Simulation summary

compound  system  functional  remark  result
O penetration into Pt(111)  the most weakly bound atom of an adsorbed layer of 10.6 O atoms/nm² (5 per cell), with the others left on the surface, from its most stable site up to 2.15 Å deep to that 2.15 to 4.3 Å deep  RPBE on rescaled rev-vdW-DF2 geometries  not checked against measurements; the layer reconstructs the surface, and other reconstructions may be lower; the saddle leads to a state with a displaced host atom  overall ΔE‡ (no ZPE correction) 0.99 eV
hydroxylated HfO₂ (monoclinic) (-111), 2.3 terminal + 2.3 bridging OH/nm^2  reaction O-H* + VOCl3 → O-VOCl2* + HCl (first ligand exchange), 1.31 nm² cell  RPBE//r2SCAN+rVV10  r2SCAN+rVV10 missed its lab check on barriers; a lower path may exist; the path ends above the lowest product, and the step's own rise may be far lower; the products lie above the transition state; the saddle covers only part of the step; the saddle may be that of another motion  energetic span δE, max(Ej − Ei) with state j after state i, desorption included 0.40 eV
hydroxylated rutile SnO₂ (110) surface with terminal and bridging OH densities of 4.7 and 4.7 nm⁻² respectively  reaction O-InCl2* + H2O → O-InCl(OH)* + HCl (co-reactant's ligand exchange; following O-H* + InCl3 → O-InCl2* + HCl; the grafted In is bonded to one O and one OH of the surface), 1.29 nm² cell  RPBE//r2SCAN+rVV10  r2SCAN+rVV10 missed its lab check on barriers; other bonds change too; sensitive to the slab's thickness  energetic span δE, max(Ej − Ei) with state j after state i, desorption included 1.11 eV
diffusion of subsurface F toward the Si/Ti-terminated Ti₅Si₃(0001) surface  the most weakly bound atom of an adsorbed layer of 10.4 F atoms/nm² (5 per cell), with the others left on the surface, from its most stable site 2.15 to 4.3 Å deep to that up to 2.15 Å deep  rev-vdW-DF2  not checked against measurements  overall ΔE‡ (no ZPE correction) 1.06 eV; shift in activation energy due to zero-point vibrations 0 eV; rate prefactor ν at 300 °C 3.1e+12 s⁻¹
inward diffusive transport of H at the mixed Al–Ru termination of RuAl(110)  1.3 H atoms/nm², from its most stable site on the surface to that up to 2.15 Å deep  RPBE on rescaled rev-vdW-DF2 geometries  not checked against measurements  overall ΔE‡ (no ZPE correction) 1.02 eV
S diffusion toward the bulk at the (100) face of Ni in its ferromagnetic state  1.8 S atoms/nm², from its most stable site on the surface to that 2.15 to 4.3 Å deep  RPBE on rescaled rev-vdW-DF2 geometries  not checked against measurements; the saddle leads to a state with a displaced host atom  overall ΔE‡ (no ZPE correction) 4.00 eV
HfF4(100)  ligand transfer F* + TiCl4 → Cl* + TiFCl3, which hands Cl to a top Hf atom (originally bonded to 6 F; already with 1 Cl in place of as many F), 1.52 nm² cell  r2SCAN+rVV10  this method missed its lab check on barriers; a lower path may exist; a more strongly bound state lies off this path; the barrier may be largely the molecule's release from another site  highest overall barrier between any state and a later state, with the desorption step counted 1.21 eV
inward migration of hydrogen at the stepped (211) surface of rhodium  1.4 H atoms/nm², from its most stable site on the surface to that up to 2.15 Å deep  r2SCAN+rVV10 on rescaled rev-vdW-DF2 geometries  the same calculation in rev-vdW-DF2 missed its lab check; the slab may have a lower magnetic state  overall ΔE‡ (no ZPE correction) 0.92 eV
outward H diffusion at Mo(111)  1.9 H atoms/nm², from its most stable site up to 2.15 Å deep to that on the surface  rev-vdW-DF2  this method missed its lab check; run without spin, though it may be magnetic  overall ΔE‡ (no ZPE correction) 0.38 eV; shift in activation energy due to zero-point vibrations -0.03 eV; rate prefactor ν at 300 °C 1.1e+13 s⁻¹
amorphous SiO₂ surface with 1.4 free OH/nm²  etch step (*O)3Si(OH) + HF(g) + NH3(g) → (*O)2SiF(OH) + *OH + NH3(g) (HF breaking the Si-O back bond, with NH3 as the proton's relay), at the Si that starts bonded to O at 1.62, O at 1.63, O at 1.65 and O at 1.66 Å, whose 1.66 Å bond breaks, 1.45 nm² cell  rev-vdW-DF2//r2SCAN+rVV10  r2SCAN+rVV10 missed its lab check on barriers; a higher saddle may lie on the way; one patch of a glass that a learned potential made; one site of one small amorphous model; other bonds change too; the saddle covers only a later part of the step; the saddle may be that of another motion; the surface is metastable, as it has a lower form  maximum energy increase from any state to any later state along the reaction path, counting desorption 0.79 eV
α-AlF₃(11-20) surface  ligand transfer F* + Hacac → acac* + HF, which hands acac to a top Al atom (originally bonded to 5 F), 1.39 nm² cell  ωB97M-V//r2SCAN+rVV10  r2SCAN+rVV10 missed its lab check on barriers; a lower path may exist; the product has a lower form; the saddle may be that of another motion  highest overall barrier between any state and a later state, with the desorption step counted 1.48 eV
inward transport of atomic fluorine at the PtSi (011) facet terminated by silicon  axes b < a < c, 1.3 F atoms/nm², from its most stable site up to 2.37 Å deep to that 2.37 to 4.73 Å deep  RPBE on rescaled rev-vdW-DF2 geometries  not checked against measurements  overall ΔE‡ (no ZPE correction) 1.86 eV
amorphous Ta2O5 with 4.7 OH per nm²  reaction O-H* + Ti(OiPr)4 → O-Ti(OiPr)3* + iPrOH (first ligand exchange), 1.27 nm² cell  r2SCAN+rVV10  this method missed its lab check on barriers; one patch of a glass that a learned potential made; the path ends above the lowest product, and the step's own rise may be far lower  energetic span δE, max(Ej − Ei) with state j after state i, desorption included 1.25 eV
inward diffusion of O on Mo/Si-terminated MoSi₂ (110) (tetragonal)  the most weakly bound atom of an adsorbed layer of 5.6 O atoms/nm² (3 per cell), with the others left on the surface, from its most stable site up to 2.15 Å deep to that 2.15 to 4.3 Å deep  rev-vdW-DF2  not checked against measurements; metastable, as a structure with another adatom moved lies lower  overall ΔE‡ (no ZPE correction) 2.82 eV; shift in activation energy due to zero-point vibrations -0.03 eV; rate prefactor ν at 300 °C 7.7e+12 s⁻¹
Si(100)-(2×1), with one Br on each dimer atom  etch step (*Si)2SiBr2 + Br(g) → (*Si)SiBr3 + *Si• (Br• breaking the Si-Si back bond; once the site has reacted with 1 Br2), 1.18 nm² cell  HSE06-D3(BJ)//r2SCAN+rVV10  this method missed its lab check on barriers; includes the strain of a crowded layer; its electronic state is in doubt; one ligand starts as a bridge to another atom; semilocal DFT tends to lower or remove radicals' barriers  overall barrier (largest rise from any state to a later one) 0.68 eV
α-Al₂O₃(0001), hydroxylated, 15.3 bridging OH groups/nm²  reaction O-H* + (O)2HfCl2* → (O)3HfCl* + HCl (later ligand exchange; following O-H* + HfCl4 → O-HfCl3* + HCl and then O-H* + O-HfCl3* → (O)2HfCl2* + HCl; the grafted Hf is bonded to two O and one OH of the surface), 1.37 nm² cell  r2SCAN+rVV10  this method missed its lab check on barriers; a lower path may exist; may be largely strain; the path ends above the lowest product, and the step's own rise may be far lower; the saddle may be that of another motion  energetic span δE, max(Ej − Ei) with state j after state i, desorption included 2.42 eV
clean zincblende ZnS(110)  etch step *Zn + *SH + HCl(g) → *Zn-Cl + H2S(g) (HCl turning SH into H2S; once the site has reacted with 1 HCl), 1.22 nm² cell  ωB97M-V//r2SCAN+rVV10  not checked against measurements; a barrierless path may exist; a better way to the gas may need less; a higher saddle may lie on the way  highest overall barrier between any state and a later state, with the desorption step counted 0.87 eV
outward diffusion of F at the Sc-terminated ScSi(010) surface  axes c < a < b, 1.7 F atoms/nm², from its most stable site up to 2.15 Å deep to that on the surface  RPBE on rescaled rev-vdW-DF2 geometries  not checked against measurements; run without spin, though it may be magnetic; metastable, as a structure with a displaced host atom lies lower; a lower minimum on the inner side makes the barrier from there higher; the saddle leads to a state with a displaced host atom  overall ΔE‡ (no ZPE correction) 0.12 eV
LiF(100)  ligand transfer F* + SiBr(CH3)3 → Br* + SiF(CH3)3, which hands Br to a top Li atom (originally bonded to 5 F), 1.18 nm² cell  ωB97M-V//r2SCAN+rVV10  r2SCAN+rVV10 missed its lab check on barriers; the product has a lower form  highest overall barrier between any state and a later state, with the desorption step counted 1.68 eV
hydroxylated monoclinic-phase ZrO₂ (-111), bridging OH site density 4.5 per nm²  reaction O-H* + (O)2Zr(NMe2)2* → (O)3Zr(NMe2)* + HNMe2 (later ligand exchange; following O-H* + Zr(NMe2)4 → O-Zr(NMe2)3* + HNMe2 and then O-H* + O-Zr(NMe2)3* → (O)2Zr(NMe2)2* + HNMe2; the grafted Zr is bonded to four O of the surface), 1.33 nm² cell  rev-vdW-DF2//r2SCAN+rVV10  r2SCAN+rVV10 missed its lab check on barriers; may be largely strain; the path ends above the lowest product, and the step's own rise may be far lower  energetic span δE, max(Ej − Ei) with state j after state i, desorption included 1.63 eV
outward O diffusion at Ru(0001)  the most weakly bound atom of an adsorbed layer of 15.7 O atoms/nm² (9 per cell), with the others left on the surface, from its most stable site up to 2.15 Å deep to that on the surface  RPBE on rescaled rev-vdW-DF2 geometries  not checked against measurements  overall ΔE‡ (no ZPE correction) 2.37 eV
fluorinated bixbyite In2O3(111), with 3.4 F per nm²  ligand transfer F* + AlCl(CH3)2 → CH3* + AlFCl(CH3), which hands CH3 to a top In atom (originally bonded to 3 O and 3 F; already with 2 CH3 in place of as many F; already 2.7 Å from its original site), 1.78 nm² cell  HSE06-D3(BJ)//r2SCAN+rVV10  r2SCAN+rVV10 missed its lab check on barriers; other bonds change too; the barrier may be largely the molecule's release from another site; the reagent may bind far more strongly at the surface's O  highest overall barrier between any state and a later state, with the desorption step counted 2.49 eV
wurtzite ZnO(0001) with a bridging hydroxyl coverage of 5.6 OH/nm²  reaction O-H* + SiH(NMe2)3 → O-SiH(NMe2)2* + HNMe2 (first ligand exchange), 1.08 nm² cell  r2SCAN+rVV10  this method missed its lab check on barriers; a higher saddle may lie on the way; a more strongly bound state lies off this path; the path ends above the lowest product, and the step's own rise may be far lower; the polar slab has an unscreened field  energetic span δE, max(Ej − Ei) with state j after state i, desorption included 1.34 eV
outward F diffusion at W(100)  1.2 F atoms/nm², from its most stable site up to 2.15 Å deep to that on the surface  rev-vdW-DF2  not checked against measurements  overall ΔE‡ (no ZPE correction) 0.36 eV; shift in activation energy due to zero-point vibrations 0.02 eV; rate prefactor ν at 300 °C 1e+12 s⁻¹
β-Si3N4(0001) with 6.0 NH2 and 6.0 NH per nm²  reaction N-H* + Sb(NMe2)3 → N-Sb(NMe2)2* + HNMe2 (first ligand exchange), 1.50 nm² cell  ωB97M-V//r2SCAN+rVV10  r2SCAN+rVV10 missed its lab check on barriers; includes a rearrangement after desorption  energetic span δE, max(Ej − Ei) with state j after state i, desorption included 1.07 eV
(110) MgF₂  ligand transfer F* + Ga(CH3)3 → CH3* + GaF(CH3)2, which hands CH3 to a top Mg atom (originally bonded to 5 F), 1.58 nm² cell  r2SCAN+rVV10  this method missed its lab check on barriers; a higher saddle may lie on the way; a lower path may exist; no saddle was found; the ligand ends on another atom  highest overall barrier between any state and a later state, with the desorption step counted 2.70 eV
inward diffusion of F at the Si-terminated ZrSi2(021) surface  axes c < a < b, 1.6 F atoms/nm², from its most stable site on the surface to that up to 2.58 Å deep  RPBE on rescaled rev-vdW-DF2 geometries  not checked against measurements  overall ΔE‡ (no ZPE correction) 2.90 eV
β-ZrF4(-111)  ligand transfer F* + AlCl(CH3)2 → CH3* + AlFCl(CH3), which hands CH3 to a top Zr atom (originally bonded to 6 F), 1.80 nm² cell  r2SCAN+rVV10  this method missed its lab check on barriers; a higher saddle may lie on the way; a lower path may exist; a more strongly bound state lies off this path; the barrier may be largely the molecule's release from another site  highest overall barrier between any state and a later state, with the desorption step counted 1.81 eV
amorphous-state AlOF  ligand transfer F* + SOCl2 → Cl* + SOFCl, which hands Cl to a top Al atom (originally bonded to 4 F and 2 O), 1.39 nm² cell  r2SCAN+rVV10  this method missed its lab check on barriers; a higher saddle may lie on the way; a lower path may exist; includes a rearrangement after desorption; one site of one small amorphous model; the barrier may be largely the molecule's release from another site; the starting site has a lower form  highest overall barrier between any state and a later state, with the desorption step counted 1.43 eV
inward diffusion of O at the Si-terminated IrSi(011) surface  axes b < a < c, the most weakly bound atom of an adsorbed layer of 5.1 O atoms/nm² (4 per cell), with the others left on the surface, from its most stable site on the surface to that up to 2.15 Å deep  BEEF-vdW on rescaled rev-vdW-DF2 geometries  not checked against measurements; the layer reconstructs the surface, and other reconstructions may be lower; metastable, as a structure with a displaced host atom lies lower; a whole plane shifted sideways, so it may depend on the slab's size; the saddle leads to a state with another adatom moved  overall ΔE‡ (no ZPE correction) 1.27 eV
hydrogen-passivated Si₀.₅Ge₀.₅(100)-2×1 surface with a single H bonded to every dimer atom  etch step (*Ge)2(*SiH)Ge• + CF3I(g) → (*Ge)2(*SiH)GeI + CF3(g) (the dangling bond taking I from CF3I), 1.22 nm² cell  rev-vdW-DF2//r2SCAN+rVV10  r2SCAN+rVV10 missed its lab check on barriers; no saddle was found; one random arrangement of the alloy; semilocal DFT tends to lower or remove radicals' barriers; the barrier from the intact adsorbed state is unknown  maximum energy increase from any state to any later state along the reaction path, counting desorption 0.15 eV
five-coordinate site of GaF₃(01-12)  ligand transfer F* + AlCl(CH3)2 → CH3* + AlFCl(CH3), which hands CH3 to a top Ga atom (originally bonded to 5 F), 2.01 nm² cell  RPBE//r2SCAN+rVV10  r2SCAN+rVV10 missed its lab check on barriers; a more strongly bound state lies off this path  highest overall barrier between any state and a later state, with the desorption step counted 0.87 eV